Computed values

DFT-HSE06 gives an aluminum-on-silicon substitution neighboring a boron-on-silicon substitution in sinoite (Si2N2O) (minimum-energy configuration at every charge state) (remark: the supercell may bias an open shell's anisotropy; its two charges lie on unlike sites or axes; a charge isn't stable at this strain; not checked against measurements) a transition level above the valence band top at +2% biaxial strain in the (001) plane (+1/0) of -0.016 eV.
DFT-HSE06 gives a carbon-on-oxygen substitution neighboring a lanthanum-on-zirconium substitution in ordered Hf0.5Zr0.5O2 (Pc) (ordered phase of the alloy, minimum-energy defect configuration at each q) (remark: the supercell may bias an open shell's anisotropy; its two charges lie on unlike sites or axes; a charge isn't stable at this strain; not checked against measurements) a transition level above the valence band top at +2% biaxial strain in the (001) plane (0/-1) of 3.366 eV and a transition level above the valence band top at +1% strain under uniaxial stress along [100] (0/-1) of 3.277 eV.